Q: What does r2SCAN meta-GGA give for a Ga atom (neighbours O at 1.83, 1.85 and 1.89 Å; nearest metal Ga at 2.90 Å; 1.66 Å from the defect) with the most spin in its sphere at an O vacancy (charge +1; the missing O was bonded to 2 Ga and 1 Zn; nearest metals Ga at 1.7 Å, Ga at 1.9 Å, Zn at 2.3 Å, Ga at 3.6 Å and In at 3.8 Å) in low-density amorphous InGaZnO4 (4.75 g/cm³) (remark: not checked against measurements; a learned potential made the glass; this method's Ga and In couplings were 30 to 70% too small in two measured radicals; the isotropic part lacks core polarization; this form is never the stable one in HSE06)?
A: The isotropic ⁶⁹Ga hyperfine interaction A_iso is 1028 MHz, the ⁶⁹Ga principal hyperfine coupling (smallest in magnitude) is 979 MHz, the principal value of A(⁶⁹Ga) with the second-largest magnitude is 981 MHz and the largest-magnitude principal value of the ⁶⁹Ga hyperfine tensor is 1124 MHz.

Task: estimate the HSE06 on r2SCAN geometries result for a Ga atom (neighbours O at 1.86, 1.92, 1.95, 1.96 and 2.07 Å; nearest metal Ga at 2.87 Å; 4.39 Å from the defect) at interstitial H (charge 0; as a hydroxyl; nearest metals Ga at 2.1 Å, Ga at 2.4 Å, Ga at 2.6 Å, Ga at 2.9 Å and Ga at 3.4 Å) in amorphous Ga2O3 (a-Ga2O3) (remark: not checked against measurements; a learned potential made the glass; this method's Ga and In couplings were 30 to 70% too small in two measured radicals; the isotropic part lacks core polarization; this form is never the stable one in HSE06).
Answer: isotropic ⁶⁹Ga hyperfine interaction A_iso 24.6 MHz, ⁶⁹Ga principal hyperfine coupling (smallest in magnitude) 22.9 MHz, principal value of A(⁶⁹Ga) with the second-largest magnitude 24.0 MHz and largest-magnitude principal value of the ⁶⁹Ga hyperfine tensor 26.9 MHz